First-principles data

Q: What does B2GP-PLYP-D3(BJ)//ωB97X-D3(BJ) give for the electron-impact fragmentation of SnFBr3 gas into the cation SnBr3⁺ and the atomic anion F⁻ (remark: not checked against measurements)?
A: The thermochemical threshold energy at 0 K is 9.34 eV.

Task: estimate the r²SCAN-D4//ωB97X-D3(BJ) result for the gas-phase ion-pair formation e⁻ + Si(SiMe3)Cl3 → Si(SiMe3)Cl2⁺ + Cl⁻ + e⁻ (remark: not checked against measurements).
Answer: thermochemical threshold energy at 0 K 7.77 eV

Task: estimate the ωB97M-V//ωB97X-D3(BJ) result for dissociative electron attachment to gas-phase SnCl2I2 yielding SnClI2⁻ + Cl (remark: not checked against measurements).
Answer: thermochemical threshold energy at 0 K -0.50 eV

Q: What does r²SCAN-D4//ωB97X-D3(BJ) give for the gas-phase dissociative electron attachment e⁻ + PdCp(OH) → Pd(OH)⁻ + Cp (remark: not checked against measurements; a ground state's spin is unsure)?
A: The thermochemical threshold energy at 0 K is 1.15 eV.

Task: estimate the CCSD(T)//ωB97X-D3(BJ) result for the gas-phase ion-pair formation e⁻ + SiHClI → SiHCl⁺ + I⁻ + e⁻ (remark: not checked against measurements).
Answer: thermochemical threshold energy at 0 K 8.04 eV

Q: What does CCSD(T)//ωB97X-D3(BJ) give for the gas-phase dissociative electron attachment e⁻ + Cu(OiPr) → Cu + OiPr⁻ (remark: not checked against measurements)?
A: The thermochemical threshold energy at 0 K is 1.07 eV.

Q: What does CCSD(T)//ωB97X-D3(BJ) give for the formation of the CO⁺/PtBr2⁻ ion pair in electron collisions with free PtBr2(CO) molecules (remark: not checked against measurements)?
A: The thermochemical threshold energy at 0 K is 11.99 eV.

Q: What does CCSD(T)//ωB97X-D3(BJ) give for dissociative ionization of gas-phase AlCl(AsH3) by electron impact to give Al(AsH3)⁺ + Cl + 2e⁻ (remark: not checked against measurements)?
A: The thermochemical threshold energy at 0 K is 10.46 eV.

Task: estimate the r²SCAN-D4//ωB97X-D3(BJ) result for the gas-phase dissociative ionization e⁻ + GeCl2(OEt) → GeCl(OEt)⁺ + Cl + 2 e⁻ (remark: not checked against measurements).
Answer: thermochemical threshold energy at 0 K 11.36 eV

Task: estimate the ωB97M-V//ωB97X-D3(BJ) result for the gas-phase ion-pair formation e⁻ + PdCl2(PMe3) → PdCl2⁻ + PMe3⁺ + e⁻ (remark: not checked against measurements).
Answer: thermochemical threshold energy at 0 K 6.61 eV

Task: estimate the B2GP-PLYP-D3(BJ)//ωB97X-D3(BJ) result for dissociative electron attachment to gas-phase SnO(OH) yielding O⁻ and Sn(OH) (remark: not checked against measurements).
Answer: thermochemical threshold energy at 0 K 2.08 eV

Task: estimate the B2GP-PLYP-D3(BJ)//ωB97X-D3(BJ) result for the gas-phase dissociative ionization e⁻ + AlMe(OH)2 → Al(OH)2⁺ + CH3 + 2 e⁻ (remark: not checked against measurements; a structure keeps a stray imaginary mode).
Answer: thermochemical threshold energy at 0 K 10.75 eV

Task: estimate the PBE0-D3(BJ)//ωB97X-D3(BJ) result for F atom loss on electron ionization of gaseous SeO2F2 leaving a rearranged SeO2F⁺ cation and 2 free electrons (remark: not checked against measurements).
Answer: thermochemical threshold energy at 0 K 14.07 eV

Task: estimate the CCSD(T)//ωB97X-D3(BJ) result for the electron-impact fragmentation of MoF2Cl2 gas into the cation MoFCl2⁺ and the atomic anion F⁻ (remark: not checked against measurements).
Answer: thermochemical threshold energy at 0 K 10.31 eV

Q: What does CCSD(T)//ωB97X-D3(BJ) give for the gas-phase dissociative electron attachment e⁻ + V(O)Me2 → VMe2⁻ + O (remark: not checked against measurements; some of this molecule's thresholds have a large triples correction)?
A: The thermochemical threshold energy at 0 K is 6.24 eV.

Q: What does ωB97M-V//ωB97X-D3(BJ) give for the gas-phase dissociative ionization e⁻ + BH(NMe2)2 → B(NMe2)2 + H⁺ + 2 e⁻ (remark: not checked against measurements)?
A: The thermochemical threshold energy at 0 K is 18.02 eV.

Task: estimate the CCSD(T)//ωB97X-D3(BJ) result for the gas-phase dissociative electron attachment e⁻ + GeOF2 → GeOF + F⁻ (remark: not checked against measurements).
Answer: thermochemical threshold energy at 0 K 1.32 eV

Task: estimate the ωB97M-V//ωB97X-D3(BJ) result for the gas-phase dissociative electron attachment e⁻ + TiCpF → TiCp + F⁻ (remark: not checked against measurements; a ground state's spin is unsure).
Answer: thermochemical threshold energy at 0 K 3.42 eV

Q: What does B2GP-PLYP-D3(BJ)//ωB97X-D3(BJ) give for dissociative electron attachment to gas-phase CCl2 yielding CCl⁻ + Cl (remark: not checked against measurements)?
A: The thermochemical threshold energy at 0 K is 2.03 eV.

Task: estimate the CCSD(T)//ωB97X-D3(BJ) result for the gas-phase dissociative electron attachment e⁻ + AlCl3(CO) → AlCl2(CO) + Cl⁻ (remark: not checked against measurements).
Answer: thermochemical threshold energy at 0 K 1.64 eV

Q: What does PBE0-D3(BJ)//ωB97X-D3(BJ) give for the gas-phase dissociative electron attachment e⁻ + SiH2(PMe3) → SiH(PMe3) + H⁻ (remark: not checked against measurements)?
A: The thermochemical threshold energy at 0 K is 2.51 eV.

Task: estimate the r²SCAN-D4//ωB97X-D3(BJ) result for electron-impact cracking of AlCl2(OCH2CF3) gas to AlCl2⁺ + OCH2CF3 + 2e⁻ (remark: not checked against measurements).
Answer: thermochemical threshold energy at 0 K 12.74 eV

Q: What does PBE0-D3(BJ)//ωB97X-D3(BJ) give for the gas-phase dissociative ionization e⁻ + InMe3(thf) → InMe2(thf) + CH3⁺ + 2 e⁻ (thf: tetrahydrofuran) (remark: not checked against measurements)?
A: The thermochemical threshold energy at 0 K is 12.72 eV.

Q: What does PBE0-D3(BJ)//ωB97X-D3(BJ) give for the gas-phase dissociative electron attachment e⁻ + BH2(OH2) → BH(OH2)⁻ (as loosely held pieces) + H (remark: not checked against measurements; the neutral has a lower form)?
A: The thermochemical threshold energy at 0 K is 0.19 eV.